First-principles data

DD-PBE0 on r2SCAN geometries gives an extra Cu atom in borophosphosilicate glass with three B and two P to 14 Si (Fermi level at mid-gap) (remark: not checked against measurements; the glass is a bond-switching model) a most stable charge state of 1 e.

HSE06 on r2SCAN geometries gives nitrogen replacing silicon at the Shockley partial of 90° character in Si [#227] (Burgers vector 1/6⟨112⟩, line along ⟨110⟩, glide plane (111), core structure: glide set, with the double-period reconstruction, one defect per 15.4 Å of line) (remark: not checked against measurements) a most stable charge state (at the core, Fermi level at mid-gap) of 0.00 e, a most stable charge state (in the bulk, Fermi level at mid-gap) of 0.00 e, a transition level above the bulk valence band (+1/0, at the core) of 0.44 eV, a transition level above the bulk valence band (0/-1, at the core) of 0.70 eV, a transition level above the bulk valence band (+1/0, in the bulk) of 0.45 eV and a transition level above the bulk valence band (0/-1, in the bulk) of 0.94 eV.

DD-PBE0 on r2SCAN geometries predicts that aluminum interstitial in amorphous TiO₂ (Fermi level at mid-gap) (remark: not checked against measurements; a learned potential made the glass) has a most stable charge state of 3 e.

HSE06 on r2SCAN geometries gives an extra K atom in amorphous SiO2 with one OH group to six Si (Fermi level at mid-gap) (remark: not checked against measurements; the glass is a bond-switching model) a most stable charge state of 1 e.

PBEsol on r2SCAN geometries predicts that Si-rich a-SiN:H (13% H) containing one added Ru atom (Fermi level at mid-gap) (remark: not checked against measurements; the glass is a bond-switching model) has a most stable charge state of 0.00 e.

DD-PBE0 on r2SCAN geometries gives an extra Sn atom in amorphous Al2O3 (Fermi level at mid-gap) (remark: not checked against measurements; a learned potential made the glass; this method may prefer other sites) a most stable charge state of 2 e.

DD-PBE0 on r2SCAN geometries predicts that an added Be atom in a-SiCN:H (H content 39 at.%) (Fermi level at mid-gap) (remark: not checked against measurements; the glass is a bond-switching model; no lower charge was tried) has a most stable charge state of 0.00 e.

r²SCAN gives lithium interstitial in amorphous LaAlO₃ (Fermi level at mid-gap) (remark: not checked against measurements; a learned potential made the glass) a most stable charge state of 1 e.

r²SCAN gives rhodium interstitial in amorphous Al₂O₃ (Fermi level at mid-gap) (remark: not checked against measurements; a learned potential made the glass) a most stable charge state of 1 e.

DD-PBE0 on r2SCAN geometries predicts that interstitial Al in organosilicate glass (SiCOH) with a CH3/Si ratio of 2/3 (Fermi level at mid-gap) (remark: not checked against measurements; the glass is a bond-switching model) has a most stable charge state of 1 e.

HSE06 on r2SCAN geometries predicts that bismuth interstitial in amorphous Si₃N₄ (Fermi level at mid-gap) (remark: not checked against measurements; a learned potential made the glass; the guest binds to a flaw of the glass in some cells) has a most stable charge state of 1 e.

r2SCAN+rVV10 on r2SCAN geometries gives zinc interstitial in amorphous LaAlO₃ (Fermi level at mid-gap) (remark: not checked against measurements; a learned potential made the glass) a most stable charge state of 2 e.